First-principles data

According to HSE06, Ra2MnZn2As2O2 (I4/mmm) has a calculated electronic band gap of 0.00 eV.